First-principles data

crystal & space group & case & functional & remark & E$_f$(q = +2, E$_F$ = E$_{VBM}$) [eV] & E$_f$(q = +1, E$_F$ = E$_{VBM}$) [eV] & E$_f$(q = 0, E$_F$ = E$_{VBM}$) [eV] \\
\hline
Y$_2$ZnO$_4$ & C2/m & V$_\text{O}$ center, site 4i at 0.08 0 0.65, in the growth that favours it most & r2SCAN with HSE06 band edges & further charges may be stable & -4.33 & -0.74 & 3.42 \\